DFT results

2H-aluminum nitride, B_Al-Y_Al pair, charge +1, spin 1/2, about Cs symmetry, nucleus: Al with 4 N at 1.85 to 1.91 Å, 1.91 Å from the atom with the most spin, mean of 2 alike; DFT-HSE06 (remark: the sign means little, as η is near 1); quadrupole coupling constant C_Q(²⁷Al): 5.18 MHz; EFG asymmetry parameter η: 0.95
α-alumina, Mo_Al, charge 0, spin 3/2, about C3 symmetry, nucleus: Al with 6 O at 1.84 to 1.98 Å, 3.53 Å from the atom with the most spin, mean of 3 alike; PBEsol on HSE06 geometries; quadrupole coupling constant C_Q(²⁷Al): 2.12 MHz; spin-up minus spin-down electron count in the atom's Voronoi cell: 0.004 electrons